Calculations on the reaction Ru(EtCp)2 → Ru(EtCp)* + EtCp* (Ru(EtCp)2 = bis(ethylcyclopentadienyl)ruthenium) at a full inhibitor layer of aniline (bound by aniline → C6H6N* + ½ H2; 2.6 per nm²) on bare Mo(110) (1.54 nm² cell, gas at 10 Pa) with transition-state theory on rev-vdW-DF2//r2SCAN+rVV10 (remark: not checked against measurements; from a constrained structure, not a true saddle; its electronic state is in doubt; the final products' energy is unknown; with estimated vibrations) yield a log10 of the net turnover frequency in s⁻¹ at 150 °C, neglecting competing reactions of -71.3, a log10 of the net turnover frequency in s⁻¹ at 250 °C, neglecting competing reactions of -57.9 and a log10 of the net turnover frequency in s⁻¹ at 350 °C, neglecting competing reactions of -48.8.
With a mean-field microkinetic model on optB88-vdW//rev-vdW-DF2 (worse than guessing on published processes), we obtain for thermal ALD of CoAl on Al/Co-terminated CoAl(110) from CoCp2, then Al(CH3)3, then H2 (doses: 10 Pa for 2 s then 100 Pa for 10 s then 100 Pa for 10 s, with 5 s purges) (remark: this model missed its lab check; the model has no sink for the precursor's carbon, so any that stays limits growth; self-limited growth, off the film's composition, with solid C favoured; the amount may depend on the film's assumed reach; the cycles swing, perhaps falsely, and their mean is taken) a net growth per cycle of aluminum at a deposition temperature of 400 °C of 2.2 atoms/nm² and a net growth per cycle of cobalt at a deposition temperature of 400 °C of 0.58 atoms/nm².
With LDA, we obtain for o-Hf0.5Zr0.5O2 (Pca2₁, polar) ((111) layer under equibiaxial strain of -2%, one Hf16Zr16O64 special quasi-random cell, domain-wall-free polarization reversal through the tetragonal phase) (remark: not checked against measurements) an energy barrier for polarization reversal of 51.3 meV per formula unit and a P_sp (half the switching charge along c) of 60.6 μC/cm2.
With r2SCAN+rVV10, we obtain for the band of the bend of OH bonded to Si (the 3rd highest in wavenumber of 3 such; 3 modes per cell) at the reacting site after the step O-H* + Si(nPr)(OMe)3 → O-Si(nPr)(OMe)2* + MeOH on α-cristobalite SiO2(101) with a single-silanol density of 4.9 nm⁻² (cell area 1.6 nm²) (remark: not checked against measurements; the product may have lower forms) an integrated IR absorption intensity per cell, polarised along the surface normal of 110 km/mol.
Calculations on a hydrogen interstitial (H_{i}) in 4H-SiC (No. 186) (spin state with total moment 1 μB for defect charge 0 and 0 μB for defect charge -1, metastable form of the defect at charge -1) with r²SCAN (remark: one charge is never the lowest (negative U); such energies were too low in their lab check) yield a vertical emission energy for radiative capture of an electron by the defect in charge state 0 of 1.15 eV, a Franck-Condon photoionization energy for electron release from charge -1 of 2.31 eV, a vertical emission energy for recombination of a valence band hole with the defect in charge state -1 of 0.30 eV and a vertical absorption energy for exciting a valence band electron to the defect at charge 0 of 1.46 eV.
Calculations on wurtzite Al0.67Sc0.33N with Y on 8.33% of the cation sites (stress-free, one quasi-random Al28Sc16Y4N48 cell, uniform polarization reversal through the layered hexagonal structure) with r²SCAN (remark: not checked against measurements) yield an energy barrier for polarization reversal of 99.3 meV per formula unit and an energy of the switched state referenced to the as-built state, dopants staying on the same sites of 4.2 meV per formula unit.
Calculations on the reaction Ru(C2H5)Cp(CO)2* + O* → Ru(CH3CH)Cp(CO)2* + OH* on Ru(0001) precovered with 7.5 O per nm² (surface cell area 1.59 nm²) with optB88-vdW//rev-vdW-DF2 (remark: the same calculation in rev-vdW-DF2 missed its lab check on clean surfaces' barriers; an adsorbed state may be short-lived) yield a transition-state energy relative to the separately adsorbed reactants of 1.21 eV.
With B2GP-PLYP-D3(BJ)//ωB97X-D3(BJ), we obtain for gaseous Cu(OAc) (name: (acetato)copper) (remark: not checked against measurements) an EA (vertical) of 0.80 eV, an AEA with rearrangement upon electron attachment of 1.11 eV and a vertical detachment energy of the rearranged anion of 1.92 eV.
With transition-state theory on rev-vdW-DF2//r2SCAN+rVV10, we obtain for the etch step Cl2(g) → Cl (on the site's neighbour Si) + Cl (on the site's own Si), with the surface's Si-Si (the named bond) parted (the first reaction of Cl2 near the Si-Si dimer bond of (*O)(*Si)(*SiCl)SiCl; O inserted in one of its back bonds) on dimerized Si(100)-(2×1) with one terminal Si-Cl bond per dimer atom (1.18 nm² surface cell) (remark: r2SCAN+rVV10 missed its lab check on barriers; another bond may react more easily) a base-10 logarithm of the reaction rate in s⁻¹ per unoccupied site, starting from the gaseous reactant at 1 Torr and 25 °C of -2.5, a base-10 logarithm of the reaction rate in s⁻¹ per unoccupied site, starting from the gaseous reactant at 1 Torr and 250 °C of -0.3, a base-10 logarithm of the reaction rate in s⁻¹ per unoccupied site, starting from the gaseous reactant at 1 Torr and 600 °C of 0.9, a log10 of the rate constant in s⁻¹ for reaction from the adsorbed state at 25 °C of 4.2 and a log10 of the rate constant in s⁻¹ for reaction from the adsorbed state at 250 °C of 7.4.
With r2SCAN+SOC + Boltzmann transport with a constant mean free path, we obtain for kotulskite (PdTe) (P63/mmc) (r2SCAN structure) (remark: the same calculation in r2SCAN missed its lab check; the mean Hall coefficient's sign depends on the scattering that is assumed) a low-field ordinary Hall constant at 295 K for a field applied along the a direction (positive if hole-like) of -0.516 ×10⁻¹⁰ m³/C, a normal Hall coefficient at 295 K in a weak magnetic field parallel to c (negative for n-type conduction) of -3.88 ×10⁻¹⁰ m³/C and a direction-averaged ordinary low-field Hall coefficient R_H at 295 K (negative for electrons) of -1.64 ×10⁻¹⁰ m³/C.
Calculations on O interstitial in an Ru(0001)-electroded amorphous HfO2 stack (at interface 1, 2.2 Å away from the last atomic plane of the electrode, 10.5×10¹³ cm⁻²) with HSE (remark: one site in one model; run without spin) yield a Bader electron transfer from the defect to the electrode of -0.95 and a Bader charge of the O atom of -1.32 e.
With RPBE//r2SCAN+rVV10, we obtain for the reaction 1/2 I2(g) → I(surface) on I-covered Al(110) at a coverage of 1.1 I atoms/nm², starting from the clean surface (0.90 nm² surface cell) (remark: r2SCAN+rVV10 missed its lab check) a mean differential reaction energy over the range from zero to this coverage of -1.29 eV.